Relaxed structures from a DFT study of the As vacancy at the As core of the Frank partial of vacancy type in GaAs (F-43m)

They can include metastable forms and reference structures, such as a clean host or a free molecule. Learned potentials proposed many of the starting structures, and made any amorphous part.

The defect in the dipole's cell (As307Ga308, charge +2), relaxed in r2SCAN:
615
Lattice="21.3215 -21.2769 -1.8854 20.0624 21.2769 1.9412 0 0 16.0337" pbc="T T T"
Ga 10.275 -3.603 -0.06
Ga 26.264 -11.039 0.048
As 26.28 -8.584 0.045
Ga 28.534 -7.636 0.027
Ga 7.862 -6.606 0.042
As 28.515 -5.225 0.033
Ga 24.015 -4.542 0.048
As 7.909 -4.13 0.03
Ga 30.564 -3.905 0.047
Ga 3.348 -2.951 0.03
As 24.121 -2.108 0.046
Ga 29.561 -1.709 0.039
Ga 26.385 -1.224 0.029
Ga 12.65 -0.636 -0.031
As 3.49 -0.466 0.038
As 19.088 -18.346 0.091
Ga 21.469 -17.579 0.093
As 21.557 -15.117 0.076
Ga 23.907 -14.333 0.068
Ga 16.932 -14.092 0.078
As 23.948 -11.872 0.059
As 16.987 -11.623 0.07
Ga 19.336 -10.946 0.068
Ga 12.428 -10.372 0.074
As 19.374 -8.496 0.064
As 12.441 -7.908 0.081
Ga 21.698 -7.754 0.058
As 33.075 -7.521 0.059
Ga 14.804 -7.331 0.067
Ga 35.27 -6.301 0.069
As 21.714 -5.309 0.055
As 14.837 -4.879 0.076
Ga 17.204 -4.329 0.058
As 35.28 -3.766 0.061
Ga 37.634 -2.867 0.061
As 17.278 -1.915 0.069
Ga 19.59 -1.169 0.061
As 37.705 -0.367 0.05
As 11.989 3.613 1.906
As 9.553 9.897 1.948
Ga 29.678 -10.657 2.044
As 29.756 -8.192 2.048
As 25.153 -5.318 2.049
As 11.339 -4.398 2.046
Ga 27.415 -4.401 2.035
As 4.52 -3.807 2.032
Ga 6.912 -3.101 2.044
As 27.745 -1.969 2.036
Ga 16.098 -1.049 2.017
As 7.195 -0.573 2.043
As 34.067 -0.319 2.043
Ga 4.8 0.337 2.017
Ga 31.884 0.991 2.031
As 23.01 1.183 2.045
Ga 25.317 1.96 2.033
As 4.907 2.833 2
As 32.154 3.481 2.022
Ga 7.271 3.668 2.021
Ga 34.537 4.035 2.025
As 25.315 4.369 2.026
Ga 27.658 4.945 2.021
Ga 14.029 5.045 2.028
Ga 20.844 5.303 2.042
As 7.275 6.197 1.963
As 34.639 6.528 2.012
Ga 9.467 7.402 1.967
As 27.725 7.382 2.007
As 14.002 7.471 1.974
As 20.842 7.74 2.002
Ga 30.104 7.89 2.009
Ga 16.256 8.488 1.992
Ga 23.158 8.49 2.004
As 30.121 10.353 2
As 16.274 10.946 1.971
As 23.185 10.933 1.987
Ga 11.683 11.251 1.962
Ga 25.525 11.625 1.99
Ga 18.582 11.828 1.979
As 25.561 14.074 1.977
As 18.622 14.29 1.966
Ga 20.963 15.094 1.972
As 21.038 17.556 1.962
As 22.652 -18.404 2.104
Ga 17.925 -17.49 2.095
As 25.076 -15.137 2.081
As 18.044 -15.008 2.081
Ga 20.403 -14.276 2.082
Ga 27.405 -14.272 2.076
As 20.464 -11.813 2.071
As 27.448 -11.78 2.062
As 13.537 -11.312 2.067
Ga 22.799 -11.044 2.066
Ga 15.89 -10.695 2.07
As 22.834 -8.587 2.06
As 15.916 -8.237 2.065
Ga 25.143 -7.769 2.051
Ga 18.27 -7.613 2.066
As 8.97 -7.51 2.053
Ga 11.32 -6.902 2.054
Ga 31.893 -6.827 2.057
As 18.301 -5.177 2.066
Ga 20.618 -4.45 2.058
As 31.893 -4.307 2.051
Ga 13.714 -3.915 2.051
Ga 34.057 -2.957 2.055
As 20.705 -2.014 2.06
As 13.659 -1.451 2.089
Ga 23.013 -1.244 2.051
Ga 38.942 0.449 2.052
As 16.175 1.334 2.139
Ga 18.474 2.091 2.07
As 18.556 4.513 2.059
As 10.744 6.588 3.884
As 19.961 20.871 3.948
As 12.446 -7.893 4.031
Ga 28.512 -7.603 4.046
As 28.502 -5.202 4.048
As 14.832 -4.852 4.045
Ga 3.352 -2.943 4.024
As 17.236 -1.876 4.046
Ga 29.559 -1.707 4.022
Ga 19.561 -1.164 4.046
As 3.5 -0.459 3.998
Ga 1.152 0.399 3.994
As 30.544 0.495 4.039
Ga 35.358 0.508 4.038
As 26.42 1.152 4.044
Ga 21.872 2.022 4.04
As 8.509 2.827 4.021
As 35.608 3.045 4.033
Ga 3.708 3.667 3.999
As 28.743 4.129 4.043
As 21.935 4.456 4.045
Ga 31.13 4.491 4.038
Ga 17.327 5.219 4.043
Ga 24.24 5.205 4.046
As 31.206 6.955 4.017
Ga 33.57 7.498 4.019
As 24.278 7.638 4.005
As 17.384 7.678 3.998
Ga 12.804 8.071 3.981
Ga 26.617 8.304 3.99
Ga 19.689 8.541 4.001
As 12.868 10.561 3.958
As 26.648 10.743 3.988
As 19.727 10.999 3.984
Ga 29.021 11.296 4
Ga 15.094 11.698 3.971
Ga 22.059 11.791 3.987
As 15.135 14.192 3.958
As 22.118 14.253 3.976
Ga 24.474 14.993 3.983
Ga 17.45 15.101 3.965
As 17.494 17.576 3.953
Ga 19.862 18.391 3.959
As 19.09 -18.345 4.105
Ga 21.472 -17.581 4.111
As 21.554 -15.118 4.092
Ga 23.903 -14.335 4.091
Ga 16.93 -14.098 4.082
As 23.942 -11.873 4.075
As 16.988 -11.628 4.07
Ga 26.253 -11.034 4.068
Ga 19.336 -10.946 4.073
Ga 12.435 -10.357 4.054
As 26.272 -8.578 4.061
As 19.376 -8.497 4.066
Ga 21.7 -7.753 4.063
As 33.075 -7.51 4.058
Ga 14.806 -7.307 4.054
Ga 7.898 -6.538 4.056
Ga 35.271 -6.294 4.067
As 21.717 -5.309 4.06
Ga 24.019 -4.544 4.054
Ga 17.197 -4.293 4.061
As 7.988 -4.038 4.062
Ga 30.562 -3.903 4.052
As 35.28 -3.76 4.057
Ga 10.368 -3.419 4.133
Ga 37.634 -2.864 4.067
As 24.124 -2.111 4.054
Ga 26.39 -1.23 4.05
As 37.705 -0.364 4.054
Ga 8.367 0.251 4.138
As 19.57 1.265 4.075
Ga 14.746 1.799 4.136
As 15.052 4.26 4.075
Ga 13.05 -0.158 4.215
Ga 10.771 3.989 4.202
As 10.577 -0.925 4.75
Ga 28.632 1.835 4.797
Ga 9.508 7.386 5.862
As 9.557 9.897 5.904
Ga 11.679 11.264 5.944
Ga 29.685 -10.662 6.019
As 15.912 -8.25 6.049
As 29.758 -8.193 6.039
As 11.42 -4.581 6.03
As 4.49 -3.813 6.032
Ga 6.856 -3.091 6.044
As 6.97 -0.554 6.034
Ga 4.679 0.365 6.017
Ga 31.942 0.868 6.041
As 22.961 1.171 6.041
Ga 25.242 1.917 6.035
As 4.916 2.849 6.004
As 32.151 3.416 6.03
Ga 7.308 3.684 6.024
Ga 34.522 4.025 6.035
As 25.358 4.349 6.029
Ga 27.685 5.077 6.024
Ga 20.806 5.301 6.034
As 7.293 6.21 5.956
As 34.637 6.519 6.025
As 13.997 7.446 5.988
As 27.713 7.478 6.012
As 20.854 7.74 6
Ga 30.109 7.909 6.014
Ga 16.24 8.479 5.993
Ga 23.17 8.503 6.002
As 30.131 10.369 6.004
As 16.274 10.942 5.976
As 23.199 10.948 5.991
Ga 25.546 11.635 5.995
Ga 18.581 11.827 5.982
As 25.596 14.098 5.987
As 18.623 14.291 5.97
Ga 20.965 15.097 5.974
As 21.042 17.56 5.962
As 22.671 -18.402 6.12
Ga 17.919 -17.489 6.103
As 25.096 -15.137 6.097
As 18.039 -15.006 6.091
Ga 20.396 -14.274 6.091
Ga 27.438 -14.284 6.089
As 20.46 -11.811 6.08
As 27.456 -11.786 6.071
As 13.527 -11.291 6.07
Ga 22.793 -11.039 6.077
Ga 15.888 -10.703 6.066
As 22.831 -8.583 6.07
Ga 25.14 -7.762 6.065
Ga 18.265 -7.619 6.065
As 8.978 -7.526 6.053
Ga 11.356 -7.023 6.051
Ga 31.891 -6.818 6.057
As 25.152 -5.313 6.061
As 18.294 -5.184 6.059
Ga 20.612 -4.456 6.061
Ga 27.414 -4.394 6.057
As 31.892 -4.295 6.058
Ga 13.76 -3.964 6.069
Ga 34.074 -2.969 6.062
As 20.678 -2.023 6.055
As 27.765 -1.965 6.051
As 13.894 -1.529 6.111
Ga 22.992 -1.256 6.052
Ga 16.248 -1.052 6.13
As 34.128 -0.349 6.051
Ga 38.951 0.448 6.06
As 16.124 1.344 6.141
Ga 18.433 2.103 6.079
As 18.504 4.523 6.06
Ga 13.882 5.004 6.074
As 12.027 3.415 6.213
As 10.419 -1.093 7.288
Ga 28.632 1.836 7.27
Ga 10.287 -3.543 7.926
Ga 8.347 0.258 7.941
As 10.678 6.835 7.9
Ga 7.87 -6.593 8.05
As 14.856 -4.942 8.045
As 7.926 -4.117 8.027
Ga 3.357 -2.941 8.037
Ga 26.39 -1.227 8.043
As 3.504 -0.456 8.043
Ga 1.157 0.401 8.029
As 30.541 0.496 8.041
As 19.611 1.249 8.047
As 26.423 1.155 8.029
As 8.556 2.86 8.028
As 35.605 3.043 8.041
Ga 3.74 3.666 8.015
As 28.745 4.134 8.01
As 21.933 4.456 8.029
Ga 31.132 4.491 8.017
Ga 24.237 5.206 8.009
As 31.206 6.956 8.017
Ga 33.566 7.513 8.022
As 24.271 7.638 8.011
As 17.447 7.765 7.994
Ga 12.814 8.155 7.966
Ga 26.612 8.299 8.03
Ga 19.741 8.584 7.999
As 12.869 10.62 7.955
As 26.641 10.737 8.009
As 19.75 11.031 7.987
Ga 29.013 11.287 8.004
Ga 15.103 11.727 7.97
Ga 22.076 11.807 7.992
As 15.139 14.216 7.962
As 22.12 14.262 7.98
Ga 24.471 14.993 7.982
Ga 17.458 15.114 7.969
As 17.501 17.588 7.959
Ga 19.874 18.4 7.964
As 19.988 20.879 7.954
As 19.086 -18.344 8.11
Ga 21.467 -17.578 8.111
As 21.552 -15.115 8.096
Ga 23.901 -14.33 8.091
Ga 16.93 -14.089 8.092
As 23.943 -11.868 8.081
As 16.984 -11.62 8.079
Ga 26.257 -11.028 8.072
Ga 19.334 -10.944 8.081
Ga 12.424 -10.369 8.082
As 26.276 -8.575 8.069
As 19.371 -8.495 8.072
As 12.439 -7.906 8.081
Ga 21.696 -7.753 8.072
Ga 28.529 -7.623 8.058
As 33.071 -7.489 8.068
Ga 14.815 -7.372 8.057
Ga 35.273 -6.286 8.079
As 21.714 -5.308 8.066
As 28.51 -5.215 8.059
Ga 24.016 -4.542 8.063
Ga 17.212 -4.347 8.079
Ga 30.565 -3.906 8.067
As 35.28 -3.755 8.075
Ga 37.636 -2.862 8.076
As 24.123 -2.109 8.054
As 17.303 -1.938 8.116
Ga 29.562 -1.708 8.06
Ga 19.606 -1.179 8.086
Ga 12.744 -0.606 8.087
As 37.705 -0.364 8.066
Ga 35.357 0.506 8.064
Ga 21.9 2.021 8.053
Ga 10.718 4.317 8.099
As 15.115 4.483 8.115
Ga 17.387 5.336 8.069
Ga 15.02 2.082 8.215
As 12.65 1.722 8.85
Ga 9.46 7.536 9.864
As 9.526 9.996 9.933
As 11.32 -4.441 10.042
As 4.505 -3.819 10.041
Ga 6.892 -3.144 10.035
As 13.744 -1.74 10.049
As 7.172 -0.631 10.008
Ga 4.804 0.33 10.026
Ga 31.882 0.991 10.049
Ga 25.333 1.96 10.045
As 4.96 2.83 10.029
As 32.152 3.481 10.039
Ga 7.364 3.633 10.029
Ga 34.535 4.035 10.042
As 25.32 4.37 10.029
As 18.561 4.519 10.042
Ga 27.662 4.945 10.031
Ga 20.849 5.311 10.034
As 7.328 6.196 9.981
As 34.637 6.528 10.028
As 27.724 7.382 10.019
As 14.09 7.63 9.966
As 20.851 7.748 10.015
Ga 30.103 7.887 10.021
Ga 23.166 8.496 10.015
Ga 16.336 8.571 9.991
As 30.118 10.35 10.01
As 23.191 10.94 10.001
As 16.306 11.01 9.98
Ga 11.681 11.295 9.952
Ga 25.53 11.632 10.003
Ga 18.612 11.862 9.988
As 25.569 14.082 9.99
As 18.637 14.317 9.977
Ga 20.977 15.11 9.982
As 21.048 17.57 9.973
As 22.655 -18.407 10.116
Ga 17.919 -17.488 10.112
As 25.085 -15.142 10.092
As 18.038 -15.004 10.099
Ga 20.397 -14.274 10.098
Ga 27.419 -14.279 10.067
As 20.459 -11.81 10.088
As 27.45 -11.784 10.078
As 13.533 -11.314 10.078
Ga 22.793 -11.04 10.085
Ga 15.889 -10.705 10.086
Ga 29.678 -10.657 10.07
As 22.83 -8.583 10.078
As 15.915 -8.253 10.079
As 29.758 -8.193 10.076
Ga 25.14 -7.763 10.073
Ga 18.271 -7.633 10.082
As 8.955 -7.536 10.061
Ga 11.304 -6.932 10.059
Ga 31.895 -6.826 10.081
As 25.15 -5.313 10.07
As 18.31 -5.201 10.082
Ga 20.624 -4.46 10.076
Ga 27.416 -4.401 10.065
As 31.893 -4.306 10.073
Ga 13.738 -4.131 10.054
Ga 34.058 -2.957 10.074
As 20.728 -2.026 10.077
As 27.746 -1.968 10.059
Ga 23.031 -1.247 10.067
Ga 16.125 -1.103 10.085
As 34.066 -0.319 10.061
Ga 38.943 0.45 10.068
As 23.031 1.18 10.052
As 16.316 1.286 10.083
Ga 18.575 2.093 10.065
Ga 13.995 5.239 10.136
As 11.576 4.725 10.588
As 12.825 1.454 11.327
As 10.832 6.833 11.749
Ga 12.879 8.237 11.944
As 12.44 -7.912 12.045
Ga 3.345 -2.954 12.037
Ga 29.561 -1.71 12.045
As 3.49 -0.471 12.002
Ga 1.148 0.396 12.008
Ga 15.117 2.104 11.993
Ga 3.716 3.659 12.003
As 21.954 4.457 12.036
Ga 17.481 5.347 12.048
As 31.201 6.953 12.033
Ga 33.566 7.497 12.033
As 24.277 7.637 12.02
As 17.442 7.774 12.015
Ga 26.615 8.297 12.005
Ga 19.742 8.59 12.022
As 12.887 10.673 11.967
As 26.64 10.733 12.002
As 19.748 11.035 12
Ga 29.014 11.277 12.012
Ga 15.125 11.749 11.983
Ga 22.075 11.806 12.003
As 15.145 14.227 11.973
As 22.119 14.261 11.99
Ga 24.471 14.985 11.996
Ga 17.463 15.119 11.979
As 17.5 17.589 11.969
Ga 19.868 18.397 11.972
As 19.964 20.875 11.959
As 19.087 -18.346 12.118
Ga 21.468 -17.582 12.12
As 21.554 -15.118 12.104
Ga 23.903 -14.336 12.097
Ga 16.927 -14.095 12.102
As 23.942 -11.873 12.09
As 16.982 -11.625 12.095
Ga 19.333 -10.95 12.094
Ga 26.255 -11.035 12.081
Ga 12.429 -10.371 12.069
As 26.274 -8.579 12.079
As 19.373 -8.502 12.089
Ga 21.697 -7.756 12.084
Ga 28.522 -7.618 12.08
As 33.077 -7.512 12.086
Ga 14.812 -7.365 12.093
Ga 7.853 -6.615 12.068
Ga 35.275 -6.294 12.092
As 21.717 -5.312 12.082
As 28.507 -5.213 12.076
As 14.845 -4.927 12.089
Ga 24.018 -4.543 12.076
Ga 17.206 -4.343 12.081
As 7.897 -4.141 12.066
Ga 30.563 -3.907 12.078
As 35.281 -3.761 12.077
Ga 37.637 -2.864 12.086
As 24.129 -2.11 12.077
As 17.286 -1.929 12.065
Ga 19.6 -1.177 12.065
Ga 26.393 -1.227 12.071
Ga 12.714 -0.831 12.078
As 37.705 -0.364 12.071
Ga 8.224 0.116 12.137
As 30.541 0.494 12.058
Ga 35.356 0.507 12.057
As 26.415 1.155 12.068
As 19.629 1.253 12.078
Ga 21.918 2.022 12.054
As 8.555 2.609 12.061
As 35.604 3.045 12.05
As 28.738 4.128 12.059
As 15.218 4.488 12.068
Ga 31.126 4.489 12.055
Ga 24.253 5.205 12.05
Ga 10.267 -3.627 12.157
Ga 11.059 2.928 12.159
As 10.35 -1.2 12.788
Ga 28.629 1.835 12.82
As 7.297 6.151 13.935
Ga 9.516 7.294 13.876
As 9.59 9.832 13.895
Ga 29.725 -10.744 14.048
Ga 4.641 0.342 14.034
As 4.913 2.824 14.002
As 32.148 3.417 14.048
Ga 7.315 3.617 14.006
As 25.352 4.35 14.047
As 18.589 4.53 14.048
Ga 27.681 5.073 14.043
Ga 20.873 5.304 14.042
As 34.633 6.521 14.042
As 13.98 7.494 13.986
As 27.708 7.474 14.03
As 20.862 7.744 14.025
Ga 30.104 7.903 14.032
Ga 16.251 8.497 14.014
Ga 23.174 8.496 14.025
As 30.123 10.36 14.022
As 23.188 10.936 14.011
As 16.274 10.957 13.995
Ga 11.686 11.26 13.977
Ga 25.531 11.604 14.014
Ga 18.586 11.835 14.001
As 25.558 14.057 14.004
As 18.621 14.297 13.988
Ga 20.963 15.095 13.991
As 21.036 17.558 13.978
As 22.661 -18.407 14.126
Ga 17.92 -17.489 14.119
As 25.097 -15.143 14.098
As 18.039 -15.006 14.107
Ga 20.397 -14.276 14.106
Ga 27.442 -14.295 14.08
As 20.46 -11.813 14.098
As 27.465 -11.803 14.074
As 13.525 -11.293 14.091
Ga 22.793 -11.042 14.092
Ga 15.886 -10.705 14.101
As 22.831 -8.585 14.088
As 15.911 -8.252 14.102
As 29.779 -8.253 14.06
Ga 25.139 -7.764 14.081
Ga 18.266 -7.629 14.092
As 8.967 -7.545 14.074
Ga 11.354 -7.07 14.079
Ga 31.893 -6.837 14.087
As 25.152 -5.314 14.08
As 18.298 -5.196 14.09
As 11.41 -4.639 14.071
Ga 20.614 -4.46 14.085
Ga 27.414 -4.393 14.075
As 31.896 -4.31 14.08
Ga 13.752 -4.012 14.093
As 4.461 -3.839 14.053
Ga 6.825 -3.157 14.07
Ga 34.074 -2.975 14.083
As 20.688 -2.027 14.084
As 27.762 -1.964 14.072
As 13.881 -1.557 14.087
Ga 23 -1.254 14.076
Ga 16.249 -1.067 14.079
As 6.906 -0.627 14.076
As 34.127 -0.351 14.07
Ga 38.95 0.446 14.077
Ga 31.941 0.869 14.059
As 22.957 1.173 14.078
As 16.182 1.334 14.052
Ga 25.238 1.919 14.063
Ga 18.495 2.107 14.06
Ga 34.519 4.026 14.053
Ga 14.064 5.063 14.1
As 12.054 3.536 14.358
As 10.339 -1.167 15.315
Ga 28.631 1.837 15.293
Ga 8.282 0.23 15.963
Ga 1.147 0.396 16.049
As 8.474 2.847 16.045
Ga 3.725 3.66 16.011
As 28.74 4.136 16.031
Ga 31.129 4.492 16.037
Ga 24.239 5.2 16.037
As 10.64 6.79 15.959
As 31.204 6.957 16.036
Ga 33.565 7.512 16.041
As 24.269 7.632 16.036
As 17.45 7.79 16.02
Ga 12.806 8.108 16.002
Ga 19.746 8.598 16.023
As 12.862 10.584 15.989
As 26.635 10.725 16.03
As 19.747 11.036 16.009
Ga 29.006 11.273 16.027
Ga 15.095 11.708 15.998
Ga 22.072 11.802 16.013
As 15.136 14.202 15.986
As 22.106 14.253 16.001
Ga 24.454 14.97 16.003
Ga 17.454 15.105 15.992
As 17.499 17.581 15.979
Ga 19.871 18.394 15.984
As 19.985 20.874 15.971
As 30.541 0.495 16.059
Ga 35.357 0.505 16.081
As 26.42 1.158 16.054
As 19.567 1.26 16.086
Ga 21.871 2.021 16.085
Ga 15.216 2.151 16.122
As 35.605 3.043 16.057
Ga 10.552 4.328 16.104
As 15.313 4.529 16.084
As 21.935 4.455 16.064
Ga 17.551 5.379 16.064
Ga 26.609 8.291 16.052
As 12.766 1.92 16.15
